Computed values

PBEsol on rescaled r2SCAN geometries gives interstitial H paired with Mo substituting for Cu in Cu (copper) [Fm-3m] (supercell of 108 sites, pair distance 1.87 Å, 4 shared host neighbours, H with 5 neighbouring Cu) (remark: not checked against measurements) a binding energy (positive if they attract) of 0.198 eV.